compound; space group; theory; result
orthorhombic Rb₂P₃; Fmmm; r²SCAN+rVV10; "electron DOS mass mde 0.73 mₑ; conduction band effective density of states Nc at 300 K 1.6e+19 per cm³; ΔE to next CB 0.38 eV; hole effective mass mh* 0.86 mₑ; density of states effective mass of holes 0.89 mₑ; effective density of states at the valence band edge at 300 K 2.1e+19 per cm³"
triclinic Li₂Fr₂SiO₄; P1̄; r²SCAN; "electron DOS mass mde 0.40 mₑ; conduction band effective density of states Nc at 300 K 6.2e+18 per cm³; ΔE to next CB 1.27 eV; hole effective mass mh* 5.0 mₑ; density of states effective mass of holes 5.1 mₑ; effective density of states at the valence band edge at 300 K 2.9e+20 per cm³"
C3H6K2N10O4; P-1; r²SCAN+rVV10; "electron DOS mass mde 22 mₑ; conduction band effective density of states Nc at 300 K 2.6e+21 per cm³; ΔE to next CB 0.09 eV; hole effective mass mh* 9.6 mₑ; density of states effective mass of holes 8.8 mₑ; effective density of states at the valence band edge at 300 K 6.5e+20 per cm³"
tetragonal Li₈N₂Se; I4₁md; r²SCAN; "electron DOS mass mde 0.36 mₑ; conduction band effective density of states Nc at 300 K 5.4e+18 per cm³; ΔE to next CB 1.21 eV; hole effective mass mh* 6.1 mₑ; density of states effective mass of holes 19 mₑ; effective density of states at the valence band edge at 300 K 2e+21 per cm³"
monoclinic InCe₂Na₃S₆; C2/m; r²SCAN; "electron DOS mass mde 1.4 mₑ; conduction band effective density of states Nc at 300 K 4.2e+19 per cm³; energy separation to the next conduction band of the same spin 0.67 eV; density of states effective mass of holes 37 mₑ; effective density of states at the valence band edge at 300 K 5.7e+21 per cm³; VB1–VB2 splitting in the spin channel of the VBM 2.07 eV"
monoclinic TlLi₄SbO₆; C2; r²SCAN; "electron DOS mass mde 0.47 mₑ; conduction band effective density of states Nc at 300 K 8.2e+18 per cm³; ΔE to next CB 2.98 eV; hole effective mass mh* 2.7 mₑ; density of states effective mass of holes 5.1 mₑ; effective density of states at the valence band edge at 300 K 2.9e+20 per cm³"
orthorhombic SnK₂Br₄; P2₁2₁2; r²SCAN+rVV10; "electron DOS mass mde 1.6 mₑ; conduction band effective density of states Nc at 300 K 5.2e+19 per cm³; ΔE to next CB 0.00 eV; hole effective mass mh* 1.3 mₑ; density of states effective mass of holes 1.5 mₑ; effective density of states at the valence band edge at 300 K 4.8e+19 per cm³"
monoclinic ZnKCsCl₄; P2₁/m; r²SCAN+rVV10; "electron DOS mass mde 0.43 mₑ; conduction band effective density of states Nc at 300 K 7.2e+18 per cm³; ΔE to next CB 1.03 eV; hole effective mass mh* 1.5 mₑ; density of states effective mass of holes 2.8 mₑ; effective density of states at the valence band edge at 300 K 1.2e+20 per cm³"
hexagonal K₂CO₃; P6₃/mmc; r²SCAN; "electron DOS mass mde 0.61 mₑ; conduction band effective density of states Nc at 300 K 1.2e+19 per cm³; ΔE to next CB 1.68 eV; hole effective mass mh* 3.7 mₑ; density of states effective mass of holes 5.1 mₑ; effective density of states at the valence band edge at 300 K 2.9e+20 per cm³"
KMnP3O9; R3; r²SCAN+U; "electron DOS mass mde 0.55 mₑ; conduction band effective density of states Nc at 300 K 1e+19 per cm³; energy separation to the next conduction band of the same spin 1.09 eV; hole effective mass mh* 30 mₑ; density of states effective mass of holes 17 mₑ; effective density of states at the valence band edge at 300 K 1.7e+21 per cm³"
tetragonal KRb₂SbS₄; I4̄2m; r²SCAN+rVV10; "electron DOS mass mde 0.65 mₑ; conduction band effective density of states Nc at 300 K 1.3e+19 per cm³; ΔE to next CB 2.62 eV; hole effective mass mh* 2.2 mₑ; density of states effective mass of holes 3.5 mₑ; effective density of states at the valence band edge at 300 K 1.6e+20 per cm³"
monoclinic Mn₇Sr₇O₂₀; P2/m; r²SCAN+U; "electron DOS mass mde 1.4 mₑ; conduction band effective density of states Nc at 300 K 4.2e+19 per cm³; energy separation to the next conduction band of the same spin 0.15 eV; hole effective mass mh* 1.7 mₑ; density of states effective mass of holes 2.4 mₑ; effective density of states at the valence band edge at 300 K 9.6e+19 per cm³"